Computed values

formula & method & remark & result \\
\hline
junction between AlAs1−xSbx (x = 0.875) and AlP1−xSbx (x = 0.9375) on InAs(110) & HSE06 + SOC & - & electron barrier from the first layer into the second -0.027 eV; hole barrier from the first layer into the second -0.037 eV; calculated first layer's gap 1.487 eV; calculated second layer's gap 1.424 eV \\
junction between Si1−xGex (x = 0.9375) and Si1−xSnx (x = 0.125) on Si0.0625Ge0.9375(001) & HSE06 + SOC & - & electron barrier from the first layer into the second -0.481 eV; hole barrier from the first layer into the second 0.366 eV; calculated first layer's gap 0.783 eV; calculated second layer's gap 0.667 eV \\
junction between InxGa1−xSb (x = 0.125) and AlSb on GaSb(001) & HSE06 + SOC & - & electron barrier from the first layer into the second 0.516 eV; hole barrier from the first layer into the second 0.487 eV; calculated first layer's gap 0.453 eV; calculated second layer's gap 1.456 eV \\
InP/Hg0.125Zn0.875Se0.5Te0.5 on InP(110) & HSE06 + SOC & this method failed a lab check: barrier for electrons & electron barrier from the first layer into the second 0.359 eV \\
junction between InxAl1−xSb (x = 0.1875) and AlAs1−xSbx (x = 0.6875) on InAs(001) & HSE06 + SOC & - & electron barrier from the first layer into the second -0.151 eV; hole barrier from the first layer into the second 0.281 eV; calculated first layer's gap 1.271 eV; calculated second layer's gap 1.401 eV \\
Cd0.4375Mg0.5625S0.4375Se0.5625/In0.6875Ga0.3125As on Cd0.125Mg0.875Se(110) & HSE06 + SOC & this method failed a lab check: barrier for electrons & electron barrier from the first layer into the second -0.671 eV \\
junction between CdSe and Al0.6875Ga0.3125P0.125Sb0.875 on GaSb(110) & HSE06 + SOC & this method failed a lab check: barrier for electrons & electron barrier from the first layer into the second 1.157 eV \\
junction between ZnS and GaAs1−xPx (x = 0.75) on Hg0.0625Zn0.9375S(110) & HSE06 + SOC & this method failed a lab check: barrier for electrons & electron barrier from the first layer into the second -0.150 eV \\
junction between LaScO3 and KNbxSb1−xO3 (x = 0.75) on LaScO3(001) & a dielectric-dependent hybrid + SOC & this method failed a lab check: barrier for electrons & electron barrier from the first layer into the second -3.204 eV \\
junction between GaAs1−xPx (x = 0.3125) and AlAs on Al0.6875Ga0.3125As(001) & HSE06 + SOC & - & electron barrier from the first layer into the second -0.055 eV; hole barrier from the first layer into the second 0.517 eV; calculated first layer's gap 1.524 eV; calculated second layer's gap 1.986 eV \\
In0.125Ga0.875As0.5625Sb0.4375/In0.1875Al0.3125Ga0.5As on AlAs0.6875Sb0.3125(001) & HSE06 + SOC & - & electron barrier from the first layer into the second 0.093 eV; hole barrier from the first layer into the second 0.555 eV; calculated first layer's gap 0.653 eV; calculated second layer's gap 1.301 eV \\
junction between GaAs and AlxGa1−xAs (x = 0.125) on GaAs(110) & HSE06 + SOC & - & electron barrier from the first layer into the second 0.063 eV; hole barrier from the first layer into the second 0.073 eV; calculated first layer's gap 1.304 eV; calculated second layer's gap 1.441 eV \\
junction between PbZrO3 and PbSnO3 on PbSnO3(001) & a dielectric-dependent hybrid + SOC & this method failed a lab check: barrier for electrons & electron barrier from the first layer into the second -0.764 eV \\
junction between β-Al0.5In0.25Ga1.25O3 and β-AlInxGa1−xO3 (x = 0.25) on β-Al0.5In0.25Ga1.25O3(001) & a dielectric-dependent hybrid + SOC & - & electron barrier from the first layer into the second 0.336 eV; calculated first layer's gap 5.105 eV; calculated second layer's gap 5.646 eV \\
CdS/Hg0.125Mg0.875S0.375Se0.625 on InP(001) & HSE06 + SOC & - & electron barrier from the first layer into the second 0.655 eV; hole barrier from the first layer into the second 0.057 eV; calculated first layer's gap 2.092 eV; calculated second layer's gap 2.803 eV \\
junction between InAs and In0.625Al0.375As0.8125Sb0.1875 on GaSb(001) & HSE06 + SOC & - & electron barrier from the first layer into the second 0.491 eV; hole barrier from the first layer into the second -0.043 eV; calculated first layer's gap 0.263 eV; calculated second layer's gap 0.711 eV \\
Al0.4375Ga0.5625Sb/InAs on InAs(001) & HSE06 + SOC & - & electron barrier from the first layer into the second -1.253 eV; hole barrier from the first layer into the second 0.439 eV; calculated first layer's gap 1.113 eV; calculated second layer's gap 0.300 eV \\
junction between Ba0.5Pb0.5Hf0.25Sn0.75O3 and BiScxLu1−xO3 (x = 0.75) on BiSc0.75Lu0.25O3(001) & a dielectric-dependent hybrid + SOC & this method failed a lab check: barrier for electrons & electron barrier from the first layer into the second -0.143 eV \\
junction between AlxGa1−xSb (x = 0.625) and InAs on InAs0.8125Sb0.1875(001) & HSE06 + SOC & - & electron barrier from the first layer into the second -1.388 eV; hole barrier from the first layer into the second 0.275 eV; calculated first layer's gap 1.281 eV; calculated second layer's gap 0.169 eV \\
ZnS0.125Se0.375Te0.5/InP on InP(110) & HSE06 + SOC & this method failed a lab check: barrier for electrons & electron barrier from the first layer into the second -0.538 eV \\
GaSb/In0.5625Al0.4375As0.6875Sb0.3125 on GaSb(001) & HSE06 + SOC & - & electron barrier from the first layer into the second -0.250 eV; hole barrier from the first layer into the second 0.507 eV; calculated first layer's gap 0.589 eV; calculated second layer's gap 0.846 eV \\
junction between ZnO and MgxZn1−xO (x = 0.3125) on In0.25Al0.75N(0001) & HSE06 + SOC & - & electron barrier from the first layer into the second 0.443 eV; calculated first layer's gap 2.468 eV; calculated second layer's gap 3.147 eV \\
junction between Zn0.8125Mg0.1875S0.1875Te0.8125 and ZnTe on ZnTe(110) & HSE06 + SOC & - & electron barrier from the first layer into the second 0.483 eV; hole barrier from the first layer into the second -0.249 eV; calculated first layer's gap 1.755 eV; calculated second layer's gap 1.989 eV \\
junction between InxAl1−xP (x = 0.4375) and AlxGa1−xAs (x = 0.125) on GaAs(001) & HSE06 + SOC & - & electron barrier from the first layer into the second 0.003 eV; hole barrier from the first layer into the second -0.740 eV; calculated first layer's gap 2.177 eV; calculated second layer's gap 1.439 eV \\